First-principles data

Compound & Symmetry & Case & Functional & E$_{f}$ [eV] \\
\hline
InGa2AlAs4 & P3m1 & neutral As-on-Ga antisite (site 2 of 2), 32-atom cell, from the pure elements & GGA-PBEsol & 1.70 \\
Ta2WMoP4 & Amm2 & neutral P vacancy (next to 1 Mo, 4 Ta and 1 W), 24-atom cell, from the pure elements & PET-MAD-S 1.6 (machine-learned potential) & 3.25 \\